## amorphous SiO2 with 4.1 OH per 100 Å² of surface, reaction O-H* + HfCp(OMe)3 → O-Hf(C5H5)(OMe)2* + MeOH (HfCp(OMe)3 = (cyclopentadienyl)trimethoxohafnium) at a full inhibitor layer of (dimethylamino)trimethylsilane (bound by SiMe3(NMe2) + H* → SiC3H9* + C2H7N; 2.8 per nm²), less one molecule per cell,, 1.45 nm² cell, gas at 10 Pa
transition-state theory on rev-vdW-DF2//r²SCAN+rVV10 results
remark: not checked against measurements; one patch of a glass that a learned potential made; the slab has a lower form; with estimated vibrations
log10 of the site-normalized net reaction rate in s⁻¹ at 150 °C, with competing channels neglected: -0.2
log10 of the site-normalized net reaction rate in s⁻¹ at 250 °C, with competing channels neglected: -1.2
log10 of the site-normalized net reaction rate in s⁻¹ at 350 °C, with competing channels neglected: -1.8

## a-WO3 with 4.1 OH/nm² (W native oxide model), reaction O-H* + MoO2Br2 → O-MoOBr2(OH)*, 1.46 nm² cell, gas at 10 Pa
transition-state theory on optB88-vdW//r²SCAN+rVV10 results
remark: r2SCAN+rVV10 missed its lab check on sticking probabilities; a lower path may exist; includes a surface proton's move; one patch of a glass that a learned potential made; the product can fall back, so it assumes a further step that takes 1 s; with estimated vibrations
log10 of the site-normalized net reaction rate in s⁻¹ at 150 °C, with competing channels neglected: -6.1
log10 of the site-normalized net reaction rate in s⁻¹ at 250 °C, with competing channels neglected: -7.7
log10 of the site-normalized net reaction rate in s⁻¹ at 350 °C, with competing channels neglected: -8.7
log10 of the site-normalized net reaction rate in s⁻¹ at 450 °C, with competing channels neglected: -9.5

## clean TiN(100) surface, reaction Hf(NMe2)4 → C8H23HfN4* + H* (by C-H scission, on the surface's metal atoms; Hf(NMe2)4 = tetrakis(dimethylamido)hafnium) at a full inhibitor layer of 3-hexyne (bound by hexyne → C6H9* + ½ H2; 2.8 per nm²), 1.78 nm² cell, gas at 10 Pa
transition-state theory on rev-vdW-DF2//r²SCAN+rVV10 results
remark: not checked against measurements; a product has no bond to the surface, and might desorb; assumes that the H is carried off; from a constrained structure, not a true saddle; its electronic state is in doubt; with estimated vibrations
log10 of the site-normalized net reaction rate in s⁻¹ at 150 °C, with competing channels neglected: -20.9
log10 of the site-normalized net reaction rate in s⁻¹ at 250 °C, with competing channels neglected: -18.4
log10 of the site-normalized net reaction rate in s⁻¹ at 350 °C, with competing channels neglected: -16.7

## amorphous Al2O3 with 7.2 OH per 100 Å² of surface, reaction O-H* + SnCl4 → O-SnCl3* + HCl, 1.11 nm² cell, gas at 10 Pa
transition-state theory on ωB97M-V//r²SCAN+rVV10 results
remark: r2SCAN+rVV10 missed its lab check on sticking probabilities; one patch of a glass that a learned potential made; other bonds change too; the adsorbed product is no minimum; the products lie above the transition state; the slab has a lower form
log10 of the site-normalized net reaction rate in s⁻¹ at 150 °C, with competing channels neglected: 2.9
log10 of the site-normalized net reaction rate in s⁻¹ at 250 °C, with competing channels neglected: 4.1
log10 of the site-normalized net reaction rate in s⁻¹ at 350 °C, with competing channels neglected: 4.1
log10 of the site-normalized net reaction rate in s⁻¹ at 450 °C, with competing channels neglected: 3.8

## NH2/NH-terminated amorphous Si3N4 (4.3 NH2/nm², 4.3 NH/nm²), reaction N-H* + RuCp2 → N-Ru(C5H5)* + CpH (RuCp2 = bis(cyclopentadienyl)ruthenium), 1.16 nm² cell, gas at 10 Pa
transition-state theory on ωB97M-V//r²SCAN+rVV10 results
remark: r2SCAN+rVV10 missed its lab check on sticking probabilities; its edge-sharing tetrahedra may be unusually reactive; one patch of a glass that a learned potential made; the slab has a lower form
log10 of the site-normalized net reaction rate in s⁻¹ at 150 °C, with competing channels neglected: -25.4
log10 of the site-normalized net reaction rate in s⁻¹ at 250 °C, with competing channels neglected: -20.6
log10 of the site-normalized net reaction rate in s⁻¹ at 350 °C, with competing channels neglected: -17.4
log10 of the site-normalized net reaction rate in s⁻¹ at 450 °C, with competing channels neglected: -15.0

## amorphous HfO2 with 6.7 OH per 100 Å² of surface, reaction C2H5S* → C2H4 + S* + H* at a full inhibitor layer of ethanethiol (bound by EtSH + OH* → C2H5S* + H2O; 3.3 per nm²), 1.19 nm² cell
transition-state theory on ωB97M-V//r²SCAN+rVV10 results
remark: r2SCAN+rVV10 missed its lab check on layers' densities and losses; one patch of a glass that a learned potential made; the reference surface relaxed to a lower form; with estimated vibrations
log10 of the site-normalized net reaction rate in s⁻¹ at 150 °C, with competing channels neglected: -14.6
log10 of the site-normalized net reaction rate in s⁻¹ at 250 °C, with competing channels neglected: -9.4
log10 of the site-normalized net reaction rate in s⁻¹ at 350 °C, with competing channels neglected: -5.9
log10 of the site-normalized net reaction rate in s⁻¹ at 450 °C, with competing channels neglected: -3.3

## bare Mo(110) slab, reaction [C4H7O]* + Mo(CO)6 → [C4H7O]Mo(CO)5* + CO at a full inhibitor layer of butanal (bound by butanal → C4H7O* + ½ H2; 5.9 per nm²), less one molecule per cell,, 1.54 nm² cell, gas at 10 Pa
transition-state theory on rev-vdW-DF2//r²SCAN+rVV10 results
remark: not checked against measurements; a higher saddle may lie on the way; an unconfirmed saddle; the separated products may be too high; with estimated vibrations
log10 of the site-normalized net reaction rate in s⁻¹ at 150 °C, with competing channels neglected: -31.3
log10 of the site-normalized net reaction rate in s⁻¹ at 250 °C, with competing channels neglected: -26.0
log10 of the site-normalized net reaction rate in s⁻¹ at 350 °C, with competing channels neglected: -22.4

## bare Ru(0001) slab, reaction C6H17N2Si* + NH3 → SiMe2(NMe2)2 + NH2* at a full inhibitor layer of bis(dimethylamino)dimethylsilane (bound by SiMe2(NMe2)2 → SiC6H17N2* + ½ H2; 1.9 per nm²), 1.57 nm² cell, gas at 10 Pa
transition-state theory on optB88-vdW//r²SCAN+rVV10 results
remark: r2SCAN+rVV10 missed its lab check on layers' densities and losses; the loss may only thin the layer; the reference surface relaxed to a lower form
log10 of the site-normalized net reaction rate in s⁻¹ at 150 °C, with competing channels neglected: -6.0
log10 of the site-normalized net reaction rate in s⁻¹ at 250 °C, with competing channels neglected: -4.6
log10 of the site-normalized net reaction rate in s⁻¹ at 350 °C, with competing channels neglected: -3.7
log10 of the site-normalized net reaction rate in s⁻¹ at 450 °C, with competing channels neglected: -3.0

## amorphous Ta2O5 with 4.7 OH per 100 Å² of surface, reaction [C2H3O2]* + MoCl5 → Cl* + [C2H3O2]MoCl4* at a full inhibitor layer of acetic acid (bound by AcOH + OH* → C2H3O2* + H2O; 3.9 per nm²), less one molecule per cell,, 1.27 nm² cell, gas at 10 Pa
transition-state theory on optB88-vdW//r²SCAN+rVV10 results
remark: not checked against measurements; a higher saddle may lie on the way; an unconfirmed saddle; in the adsorbed product the ligand only bridges to the surface; one patch of a glass that a learned potential made; other bonds change too; the product can fall back, so it assumes a further step that takes 1 s; the slab has a lower form; with estimated vibrations
log10 of the site-normalized net reaction rate in s⁻¹ at 250 °C, with competing channels neglected: -2.1
log10 of the site-normalized net reaction rate in s⁻¹ at 400 °C, with competing channels neglected: -2.0
log10 of the site-normalized net reaction rate in s⁻¹ at 550 °C, with competing channels neglected: -3.9

## bare Cu(111) slab, reaction MoCp2H2 → MoH(C5H5)2* + H* (MoCp2H2 = bis(cyclopentadienyl)dihydridomolybdenum), 0.88 nm² cell, gas at 10 Pa
transition-state theory on optB88-vdW//r²SCAN+rVV10 results
remark: r2SCAN+rVV10 missed its lab check on sticking probabilities; assumes that the H is carried off
log10 of the site-normalized net reaction rate in s⁻¹ at 150 °C, with competing channels neglected: 4.2
log10 of the site-normalized net reaction rate in s⁻¹ at 250 °C, with competing channels neglected: 4.2
log10 of the site-normalized net reaction rate in s⁻¹ at 350 °C, with competing channels neglected: 4.1
log10 of the site-normalized net reaction rate in s⁻¹ at 450 °C, with competing channels neglected: 3.8

## bare W(110) slab, reaction Mo(NtBu)2(NMe2)2 → Mo(NtBu)2(NMe2)* + NMe2* (Mo(NtBu)2(NMe2)2 = bis(tert-butylimido)bis(dimethylamido)molybdenum) at a full inhibitor layer of pyridine (bound by pyridine → C5H4N* + ½ H2; 4.7 per nm²), less one molecule per cell,, 1.48 nm² cell, gas at 10 Pa
transition-state theory on r²SCAN+rVV10 results
remark: not checked against measurements; from a constrained structure, not a true saddle; the product can fall back, so it assumes a further step that takes 1 s; with estimated vibrations
log10 of the site-normalized net reaction rate in s⁻¹ at 150 °C, with competing channels neglected: -27.9
log10 of the site-normalized net reaction rate in s⁻¹ at 250 °C, with competing channels neglected: -24.9
log10 of the site-normalized net reaction rate in s⁻¹ at 350 °C, with competing channels neglected: -24.0

## amorphous MoO3 with an OH density of 4.1 nm⁻², as a model of native Mo oxide, reaction HfI4 → HfI3* + I*, 1.46 nm² cell, gas at 10 Pa
transition-state theory on rev-vdW-DF2//r²SCAN+rVV10 results
remark: this method missed its lab check on sticking probabilities; a higher saddle may lie on the way; includes a rearrangement of the surface; no saddle was found; one patch of a glass that a learned potential made; the path is probably at a poor site; the product can fall back, so it assumes a further step that takes 1 s
log10 of the site-normalized net reaction rate in s⁻¹ at 150 °C, with competing channels neglected: -1.2
log10 of the site-normalized net reaction rate in s⁻¹ at 250 °C, with competing channels neglected: -3.7
log10 of the site-normalized net reaction rate in s⁻¹ at 350 °C, with competing channels neglected: -5.4
log10 of the site-normalized net reaction rate in s⁻¹ at 450 °C, with competing channels neglected: -6.6

## amorphous TiO2 with 4.1 OH per nm², reaction [C6H6N]* + Ru(tmm)(CO)3 → [C6H6N]Ru(tmm)(CO)2* + CO (Ru(tmm)(CO)3 = tricarbonyl(trimethylenemethane)ruthenium) at a full inhibitor layer of aniline (bound by aniline + OH* → C6H6N* + H2O; 2.7 per nm²), less one molecule per cell,, 1.46 nm² cell, gas at 10 Pa
transition-state theory on optB88-vdW//r²SCAN+rVV10 results
remark: not checked against measurements; from a constrained structure, not a true saddle; one patch of a glass that a learned potential made; with estimated vibrations
log10 of the site-normalized net reaction rate in s⁻¹ at 150 °C, with competing channels neglected: -12.7
log10 of the site-normalized net reaction rate in s⁻¹ at 250 °C, with competing channels neglected: -10.4
log10 of the site-normalized net reaction rate in s⁻¹ at 350 °C, with competing channels neglected: -8.9

## Si(100)-(2×1), with one H on each dimer atom, reaction Si-H* + Mo(PhEt)2 → Si-Mo(PhEt)(PhEt·H)* (Mo(PhEt)2 = bis(ethylbenzene)molybdenum), 1.18 nm² cell, gas at 10 Pa
transition-state theory on HSE06-D3(BJ)//r²SCAN+rVV10 results
remark: r2SCAN+rVV10 missed its lab check on sticking probabilities; a lower path may exist; a structure isn't fully relaxed; an electron probably moves on adsorption; crowded by its periodic images; the product can fall back, so it assumes a further step that takes 1 s; the saddle may be that of another motion
log10 of the site-normalized net reaction rate in s⁻¹ at 150 °C, with competing channels neglected: -14.6
log10 of the site-normalized net reaction rate in s⁻¹ at 250 °C, with competing channels neglected: -14.7
log10 of the site-normalized net reaction rate in s⁻¹ at 350 °C, with competing channels neglected: -14.7
log10 of the site-normalized net reaction rate in s⁻¹ at 450 °C, with competing channels neglected: -14.7

## native copper oxide modeled as Cu2O(100) with 5.6 bridging OH nm⁻², reaction O-H* + RuCpEt(CO)2 → O-RuEt(CO)2* + CpH (RuCpEt(CO)2 = dicarbonyl(cyclopentadienyl)(ethyl)ruthenium), 1.43 nm² cell, gas at 10 Pa
transition-state theory on HSE06-D3(BJ)//r²SCAN+rVV10 results
remark: r2SCAN+rVV10 missed its lab check on sticking probabilities; a higher saddle may lie on the way
log10 of the site-normalized net reaction rate in s⁻¹ at 150 °C, with competing channels neglected: -10.6
log10 of the site-normalized net reaction rate in s⁻¹ at 250 °C, with competing channels neglected: -8.9
log10 of the site-normalized net reaction rate in s⁻¹ at 350 °C, with competing channels neglected: -7.7
log10 of the site-normalized net reaction rate in s⁻¹ at 450 °C, with competing channels neglected: -6.9

## clean (001) surface of C54-TiSi2, reaction MoO2Br2 → MoO2* + Br* + Br* (in which further bonds part too), 1.57 nm² cell, gas at 10 Pa
transition-state theory on optB88-vdW//r²SCAN+rVV10 results
remark: r2SCAN+rVV10 missed its lab check on sticking probabilities; a lower path may exist; includes a rearrangement of the surface; its electronic state is in doubt; other bonds change too; the slab has a lower form
log10 of the site-normalized net reaction rate in s⁻¹ at 150 °C, with competing channels neglected: 4.2
log10 of the site-normalized net reaction rate in s⁻¹ at 250 °C, with competing channels neglected: 4.1
log10 of the site-normalized net reaction rate in s⁻¹ at 350 °C, with competing channels neglected: 4.1
log10 of the site-normalized net reaction rate in s⁻¹ at 450 °C, with competing channels neglected: 4.0